Computed values

With r²SCAN, we obtain for Nb replacing Ti (Nb_{Ti}) in rhombohedral CaTiSb₂ (No. 166) (1 in 7) a DOS within ~0.4 eV of E_F of 0.448 states/eV per atom.